crystal & symmetry & case & theory & calculated band-gap energy [eV] \\
\hline
SnSi2Ge2 & Cm & at 1 GPa & HSE06 & 0.78 \\
In$_{5}$N$_{2}$PSb$_{2}$ & C2/m & - & HSE06 & 0.00 \\